Simulation summary

amorphous In-Zn mixed oxide with a molar In-to-Zn ratio of 1:3, Zn atom (bonded to 4 O; 3.62 Å from the defect) at an O vacancy holding one H (charge -1; as H on metal; the missing O was bonded to 3 In and 1 Zn; nearest metals In at 1.7 Å, Zn at 2.0 Å, Zn at 2.2 Å, Zn at 2.7 Å and Zn at 3.0 Å); LAK on r2SCAN geometries (remark: such values missed their lab check; a learned potential made the glass; it may ionize in a larger cell; metals trap two of the electrons, and in HSE06 such forms are almost never as stable as charge +1); C_Q (e²qQ/h) of ⁶⁷Zn: 13.4 MHz
amorphous form of InGaZnO4, Zn atom (with a share of the trapped electrons; neighbours O at 1.95, 2.00 and 2.14 Å; nearest metal Zn at 2.48 Å; 3.54 Å from the defect) at interstitial H (charge -1; as a hydroxyl; nearest metals Zn at 2.3 Å, In at 2.4 Å, Zn at 2.4 Å, Zn at 2.5 Å and Zn at 2.8 Å); HSE06 on r2SCAN geometries (remark: such values missed their lab check; a learned potential made the glass; it may ionize in a larger cell; metals trap two of the electrons, and in HSE06 such forms are almost never as stable as charge +1; includes a lasting rearrangement of the glass); C_Q (e²qQ/h) of ⁶⁷Zn: 20.8 MHz; electric-field-gradient (EFG) asymmetry η: 0.62
non-crystalline In–Ga–Zn oxide with [In]:[Ga]:[Zn] = 5:1:6, Zn atom (bonded to 4 O; 2.42 Å from the defect) at an O vacancy holding two H (charge 0; as two H on metals; the missing O was bonded to 3 In; nearest metals In at 2.0 Å, In at 2.4 Å, In at 2.5 Å, In at 2.6 Å and In at 3.1 Å); r2SCAN (remark: such values missed their lab check; a learned potential made the glass; includes a lasting rearrangement of the glass); C_Q (e²qQ/h) of ⁶⁷Zn: 23.5 MHz; electric-field-gradient (EFG) asymmetry η: 0.27
non-crystalline In–Ga–Zn oxide with [In]:[Ga]:[Zn] = 1:3:6, Zn atom (bonded to 5 O; 3.40 Å from the defect) at interstitial H (charge +1; as a hydroxyl; nearest metals Ga at 2.3 Å, Zn at 2.5 Å, In at 2.6 Å, In at 2.9 Å and Ga at 2.9 Å); LAK on r2SCAN geometries (remark: such values missed their lab check; a learned potential made the glass); C_Q (e²qQ/h) of ⁶⁷Zn: 19.4 MHz